DFT-PBEsol gives TiSi5C6 in P3m1 (remark: without LO-TO splitting) an ω_max(Γ) of 895 cm-1. PET-OMat-S (machine-learned potential) predicts that Ba3SrN4Cl2 in P1 (remark: without LO-TO splitting) has an ω_max(Γ) of 1271 cm-1. DFT-PBEsol gives Ta2SiP in P4mm (remark: without LO-TO splitting) an ω_max(Γ) of 340 cm-1. DFT-r2SCAN gives Pt2NiCuAl2 in R3m (+4.5% shear strain between [1-100] and [11-20]) (remark: without LO-TO splitting) an ω_max(Γ) of 332 cm-1.